When Fm-3m Al(110) grown on P4<sub>2</sub>/nmc Zn<sub>3</sub>P<sub>2</sub>(100), lattice match 2 is calculated with r2SCAN+rVV10, the minimum interfacial distance is 2.32 angstrom and the interfacial dipole energy is -0.526 eV.
We ran r2SCAN+rVV10 on C2/m PaOBr<sub>3</sub>(001) grown on Pnma Nd<sub>2</sub>S<sub>3</sub>(101), lattice match 2 and found that its work per unit area to separate the interface into two free surfaces is 0.401 J/m², its minimum interfacial distance is 2.85 angstrom and its interfacial dipole energy is 0.675 eV.